| Compound | Space group | System | Method | Remark | Result |
|---|---|---|---|---|---|
| alpha-quartz SiO2 | - | Zr–vacancy complex (ZrSi–VSi) | PBE0 | Zr_Si–v_Si(-4) can rearrange into a lower defect; Zr_Si–v_Si(-4) has rearranged away from the named sites; Zr_Si–v_Si(-4) may not be converged; Zr_Si–v_Si can rearrange into a lower defect; v_Si(-4) may not be converged | complex binding energy for Zr_Si^{0} + V_Si^{4-} -> (Zr_Si–V_Si)^{4-} (isolated defects minus complex) 1.48 eV |
| 2H-WSe2 | No. 194 | N–O complex (NSe–OSe) | DFT (r2SCAN) | - | complex binding energy for N_Se^{1-} + O_Se^{0} -> (N_Se–O_Se)^{1-} (isolated defects minus complex) 0.14 eV |
| CaF2 | No. 225 | La–La complex (LaCa–LaCa) | DFT (r2SCAN) | the host may rearrange around La_Ca–La_Ca(-2); the host may rearrange around La_Ca(-1) | complex binding energy for La_Ca^{1-} + La_Ca^{1-} -> (La_Ca–La_Ca)^{2-} (isolated defects minus complex) 0.70 eV |
| monoclinic ZrO2 | No. 14 | Ta–O complex (Ta_Zr–O_i) | PBE0 | - | complex binding energy for Ta_Zr^{1+} + O_i^{1+} -> (Ta_Zr–O_i)^{2+} (isolated defects minus complex) -0.17 eV; complex binding energy for Ta_Zr^{1+} + O_i^{2-} -> (Ta_Zr–O_i)^{1-} (isolated defects minus complex) 0.44 eV |
| CuAu-I ordered InGaAs2 | No. 115 | S–Si complex (SAs–SiIn), ordered alloy phase | DFT (r2SCAN) | - | complex binding energy for S_As^{1+} + Si_In^{1+} -> (S_As–Si_In)^{2+} (isolated defects minus complex) -0.64 eV |
| ZnO | - | In–H complex (In_Zn–H_i) | hybrid DFT (HSE06) | - | complex binding energy for In_Zn^{1+} + H_i^{1+} -> (In_Zn–H_i)^{2+} (isolated defects minus complex) -0.52 eV; complex binding energy for In_Zn^{1+} + H_i^{1+} + 2 e⁻ -> (In_Zn–H_i)^{0} (isolated defects minus complex) -0.37 eV |
| hexagonal La2O3 | - | Al–Sr complex (AlLa–SrLa) | PBE0 | the host may rearrange around Al_La–Sr_La(+1) | complex binding energy for Al_La^{1+} + Sr_La^{0} -> (Al_La–Sr_La)^{1+} (isolated defects minus complex) 0.47 eV |
| monoclinic HfO2 | - | Sc–Cu complex (Sc_Hf–Cu_i) | PBE0 | - | complex binding energy for Sc_Hf^{1-} + Cu_i^{3+} -> (Sc_Hf–Cu_i)^{2+} (isolated defects minus complex) 1.19 eV; complex binding energy for Sc_Hf^{1-} + Cu_i^{2+} -> (Sc_Hf–Cu_i)^{1+} (isolated defects minus complex) 0.90 eV; complex binding energy for Sc_Hf^{1-} + Cu_i^{1+} -> (Sc_Hf–Cu_i)^{0} (isolated defects minus complex) 0.51 eV; complex binding energy for Sc_Hf^{1-} + Cu_i^{1-} -> (Sc_Hf–Cu_i)^{2-} (isolated defects minus complex) 0.13 eV |